Calculated properties

Formula, Case, Theory, Remark, Result
transition state of the gas-phase silylation MoCp2Cl2 + SiH4 → Mo(SiH3)CpCl2 + CpH, S = 1 pathway, ωB97X-D3(BJ), -, r(H–C) for the bond being formed 1.52 Å; Mayer bond order (MBO) of the H–C bond being formed 0.23
β-Si₃N₄(0001) covered with NH₂ (6.0 nm⁻²) and NH (6.0 nm⁻²), "band of the antisymmetric Si-Cl stretch of Cl bonded to Si (mixed with the symmetric Si-N stretch of NH bonded to two Si; 2 modes per cell) at the reacting site after the step N-H* + SiCl4 → N-SiCl3* + HCl, cell covering 1.5 square nanometres", r2SCAN+rVV10, "such values missed their lab check in r2SCAN+rVV10; the product may have lower forms; less sure, as it couples to atoms that were held", lowest harmonic frequency in the band 566 1/cm; max. harmonic freq. in the band 572 1/cm
Si₂H₆* → 2 SiH₃* on acac-precovered Ir(111) (3.1 acac/nm²), "1.61 nm² cell, acac: acetylacetonate", r2SCAN+rVV10//rev-vdW-DF2, "the same calculation in rev-vdW-DF2 missed its lab check on clean surfaces' barriers; a bond is so stretched that an adsorbate may be little more than its pieces; the layer rearranges into a higher form than its reference, and a lower one may exist; the layer has a lower arrangement that the search missed; the search may have missed a lower arrangement of the layer; the path may rise further; only an estimate, as no saddle converged", reverse reaction barrier with respect to separately adsorbed products 4.50 eV
atomic I adsorbed on Si-terminated C54-TiSi2(111) precovered with 1.7 C6H6 per nm², 1.82 nm² of surface per periodic cell, rev-vdW-DF2, -, q_ads (Bader) -0.46 e; adsorbate-induced work function change 0.17 eV; harmonic ν_max of the adsorbate 88 1/cm
pristine (100) face of TiN, "ordered monolayer of the sulfonic acid C18H38O3S (R-SO3H → RSO3* + ½ H2, R = octadecyl), Γ = 3.2 molecules nm⁻², 2/cell", BEEF-vdW on rev-vdW-DF2 geometries, not checked against measurements, "average reaction energy per adsorbate (uncoated surface and gas as reference, negative = favourable) -3.53 eV; bare-surface work function Φ0 3.15 eV"
Na on Ta's site in amorphous Ni50Ta50, mean over sites, PBEsol on r2SCAN geometries, not checked against measurements; a learned potential made the glass; only 2 sites gave a value, "formation energy of the substitutional atom, bulk Na and Ta references 2.69 eV"
CHCHCHCHCHCH* + O* → CHCHCHCCHCH* + OH* step on the (100) surface of Rh, -, harmonic transition-state theory on optB88-vdW//rev-vdW-DF2, the same calculation in rev-vdW-DF2 missed its lab check on barriers, "lg(kf/s⁻¹) at 200 °C, site-normalised, unit coverages -3.8; lg(kf/s⁻¹) at 300 °C, site-normalised, unit coverages -0.9; lg(kf/s⁻¹) at 400 °C, site-normalised, unit coverages 1.1; 300 °C reverse rate constant per site at unit coverages, log10(k/s⁻¹) -1.3"
"Pt(111), with a quarter layer of O in fcc hollows (2×2)", "surface O atom (bonded to H and Pt; 0.9 Å above the adsorbate-free surface's top heavy atom) beside the adsorbed product of the step Ru(dmbd)(CO)3 → C9H9O3Ru* + H* (Ru(dmbd)(CO)3 dissociates at a C-H bond of one of the diene's methyls; dmbd = 2,3-dimethylbutadiene), coverage 0.94 per nm²", r2SCAN ΔSCF on r2SCAN+rVV10 geometries, "its lab check passed, but had no case like this; the program warned about the relaxation's electronic state; the product may have lower forms", "binding energy of the O 1s photoemission line (zero at the Fermi level, calibrated using one measured line) 529.48 eV"